Compound & System & Functional & Remark & Result \\
\hline
reorganized amorphous Si$_{3}$N$_{4}$ network with fluorine and NH present & one impact of a neutral 50 eV Ar atom, incident at 75° from the normal, on a line that passes 1.95 Å from F 0.4 Å below the top and 1.99 Å from H 0.7 Å above the top, slab at 0 K & r2SCAN molecular dynamics & one trajectory, not a mean; a learned potential made the glass & greatest depth of the Ar (below the host's highest atom, negative above it) -0.78 Å; closest approach of the projectile to any F atom 1.64 Å; closest approach of the projectile to any H atom 1.93 Å; closest approach of the projectile to any N atom 2.77 Å; closest approach of the projectile to any Si atom 3.06 Å; greatest recoil energy of any of the slab's Si atoms 3.44 eV \\
single layer of MoS$_{2}$ & one impact of a neutral 50 eV Ar atom, angle to normal: 55°, impact parameters: 1.18 Å and 1.53 Å (two top-layer S atoms), slab temperature: 0 K & r2SCAN molecular dynamics & one trajectory, not a mean & greatest depth of the Ar (below the host's highest atom, negative above it) -1.11 Å; closest approach of the projectile to any Mo atom 2.74 Å; closest approach of the projectile to any S atom 1.62 Å; greatest recoil energy of any of the slab's S atoms 7.12 eV; greatest recoil energy of any of the slab's Mo atoms 2.60 eV \\